Calculated properties

Q: What does HSE06 give for Sn on C's site next to a vacancy of C in C in Fd-3m (charge -1, spin 1/2, about C2h symmetry, nucleus: C with 3 C at 1.51 to 1.52 Å and 1 Sn at 2.09 Å, with the most spin, mean of 4 alike)?
A: The isotropic ¹³C hyperfine coupling constant is 69.8 MHz, the ¹³C anisotropic hyperfine parameter b (A∥ = a + 2b) is 23.0 MHz, the spin density integrated over the atom's Voronoi cell is 0.193 electrons, the s contribution to the site's PAW-sphere spin magnetisation is 0.013 electrons and the net p-electron spin within the atom's projector augmented-wave sphere is 0.125 electrons.

Task: estimate the r2SCAN on HSE06 geometries result for a chlorine–titanium defect pair (Cl<sub>C</sub>–Ti<sub>Si</sub>) in 4H-carborundum (4H polytype, charge 0, spin 1/2, on the quasi-cubic site of C and the quasi-cubic site of Si, about Cs symmetry, nucleus: C with 3 Si at 1.83 to 1.84 Å and 1 Ti at 2.03 Å, 2.03 Å from the atom with the most spin, mean of 2 alike) (remark: the ground state is unsure; in a test radical the isotropic part was over 25% off the all-electron value).
Answer: isotropic ¹³C hyperfine coupling constant -5.60 MHz and ¹³C anisotropic hyperfine parameter b (A∥ = a + 2b) 2.49 MHz